Calculated properties

[r2SCAN with HSE06 band edges] MgSe4Zn3 in P-43m, vanadium at the Mg position, an ordered alloy, in the growth that favours it most, with chemical potentials relative to the elements of -0.44 eV for V and -1.24 eV for Mg (remark: not checked against measurements): ΔEf(q = +2) with the Fermi energy at the VBM = -0.51 eV, ΔEf(q = +1) with the Fermi energy at the VBM = -0.58 eV, ΔEf(q = 0) with the Fermi energy at the VBM = 1.10 eV, ΔEf(q = -1) with the Fermi energy at the VBM = 4.38 eV, ΔHf (EF = E_VBM + Eg/2) = 0.74 eV